Simulation summary

* tetragonal Ag3Ga2AlS6 in #82: r2SCAN hole mass (harmonic mean over directions) 0.686 m_e
* monoclinic Mg2HgO3 in #12: r²SCAN+D3(BJ) hole mass (harmonic mean over directions) 0.981 m_e
* KTlHgSnTe4 in I222: PBEsol hole mass (harmonic mean over directions) 0.710 m_e, shear modulus (Hill average) 12.82 GPa, Young's modulus (Hill average) 32.39 GPa, highest zone-centre vibration of the computed cell 180.1 cm⁻¹, energy of mixing from Tl2HgSnTe4 and K2HgSnTe4 in the I-42m structure -5.159 meV/atom, Poisson's ratio (Hill average) 0.263
* orthorhombic NaMg2AlSe2S2 in #42: LDA (remark: doubtful) hole mass (harmonic mean over directions) 1.586 m_e
* rhombohedral ordered RhPSe0.25S0.75 in #146: r2SCAN hole mass (harmonic mean over directions) 0.435 m_e, median energy of the optical transitions 3.566 eV, energy of mixing from RhPSe and RhPS in the P213 structure 10.98 meV/atom
* monoclinic LaAlTa2O8 in #3: PBEsol (remark: doubtful) hole mass (harmonic mean over directions) 2.436 m_e
* monoclinic ordered Mg0.4Cd0.4Hg0.2Se0.2Te0.8 in #8: r2SCAN hole mass (harmonic mean over directions) 0.287 m_e, shear modulus (Hill average) 13.94 GPa, Young's modulus (Hill average) 37.49 GPa, energy of mixing from Cd4HgSeTe4 and Mg4HgSeTe4 in the Imm2 structure 1.618 meV/atom, Poisson's ratio (Hill average) 0.345, longitudinal speed of sound in a polycrystal 3.336 km/s
* orthorhombic Mg3Sn5O8 in #35: r²SCAN+rVV10 hole mass (harmonic mean over directions) 0.552 m_e
* rhombohedral ScInSe2 in #166: r2SCAN hole mass (harmonic mean over directions) 0.207 m_e
* monoclinic Fr4Na3AgS4 in #12: r2SCAN hole mass (harmonic mean over directions) 1.286 m_e, energy of mixing from FrAgS and FrNaS in the Cmcm structure -3.234 meV/atom
* triclinic CoSb2O3Br2 in #2, sheet, 2 layers: HISS (remark: not the ground state) hole mass (harmonic mean over directions) 1.008 m_e, largest spin moment on one atom 2.643 μB
* triclinic CaMgP2Te5Se in #1: r²SCAN+D3(BJ) (remark: doubtful) hole mass (harmonic mean over directions) 0.861 m_e
* K2MgSnTe4 in I-42m: r2SCAN hole mass (harmonic mean over directions) 0.650 m_e, shear modulus (Hill average) 11.58 GPa, Young's modulus (Hill average) 28.80 GPa, elastic constant C11 30.90 GPa, elastic constant C12 11.99 GPa, elastic constant C13 8.21 GPa
* rhombohedral ordered Sr1.5Ca2.5NiS6 in #155: r2SCAN hole mass (harmonic mean over directions) 0.706 m_e, energy of mixing from Ca4NiS6 and Sr4NiS6 in the R-3c structure -2.871 meV/atom
* monoclinic BaBi2O4 in #12: rev-vdW-DF2 (remark: doubtful) hole mass (harmonic mean over directions) 1.515 m_e
* trigonal Ba3As2O2Se6 in #164: MS1 (remark: doubtful) hole mass (harmonic mean over directions) 0.768 m_e